{"formula": "tetragonal HZO (HfZrO4)", "sg": "P-4m2", "xc": "RPBE", "calculated energy gap [eV]": 4.2}
{"formula": "Al", "sg": "Fm-3m", "case": "at 6 GPa", "xc": "LDA", "calculated energy gap [eV]": 0.0, "measured": "Al (Fm-3m) at ambient pressure: band gap 0 eV (a metal, no gap)"}
{"formula": "monoclinic MoGeSi", "sg": "Cm", "xc": "r2SCAN", "calculated energy gap [eV]": 0.0}
{"formula": "FeZnPBr", "sg": "Pm", "case": "+1.6% biaxial strain in the (100) plane, other dimensions held", "xc": "PBE", "calculated energy gap [eV]": 0.0}